Q: What does vdW-DF-cx give for ScCo2Zn (Cmcm)?
A: The calculated VBM–CBM gap is 0.0 eV.

Q: What does vdW-DF3-opt1 give for Pb substituting for In in In2Ga2PAs3 (Cmm2) (1 out of 8)?
A: The calculated occupied-unoccupied gap is 0.000 eV.

Q: What does r²SCAN+D4 give for Cl substituting for S (site 5 of 6) in Cd2Hg3ZnS6 (P3m1) (1 in 24)?
A: The ΔE_sub is 0.2 eV.

Q: What does vdW-DF2 give for Ni substituting for Ti in LiNbO3-type ZnTiO3 (R3c) (1 in 8)?
A: The calculated occupied-unoccupied gap is 1.122 eV.

Q: What does LDA give for the (100) facet of HfNb2Si2 (P4/mbm) (6.8 Å thick film) (remark: doubtful: it includes the strain energy of another functional's geometry)?
A: The γ_surf is 2.9 J/m2.

Task: estimate the rev-vdW-DF2 result for a neutral vacant Sb site in Cu3SbSe4 (P-43m) (periodic cell with 32 atoms).
Answer: DOS near E_F (about ±0.4 eV) 0.608 states/eV per atom

Task: estimate the r²SCAN result for MgCu2SiS4 (I-42m).
Answer: CBM effective mass 0.28 m_0

Task: estimate the r²SCAN result for Cl substituting for S (site 2 of 2) in Sc4CS3 (I4/mmm) (1 out of 12).
Answer: ΔE_sub 1.6 eV

Task: estimate the PBEsol result for As substituting for O in MgSeO4 (I-4) (1 in 16).
Answer: calculated occupied-unoccupied gap 0.913 eV

Q: What does optB88-vdW give for W3GaAl3Ge2 (C2)?
A: The DOS near E_F (about ±0.4 eV) is 0.360 states/eV per atom.

Q: What does HSE06 give for the (010) facet of Pb2HgS2I2 (C2/m) (11.1 Å thick film)?
A: The ⟨d_NN⟩ is 2.680 Å, the extent of the slab's atomic coordinates along the surface normal is 9.195 Å and the shortest nearest-neighbor distance is 2.333 Å.

Q: What does PBEsol give for the (110) facet of CoAg3Zn4 (P4/mmm) (8.0 Å thick film) (remark: doubtful)?
A: The near-E_F spin polarization is -32.51 %.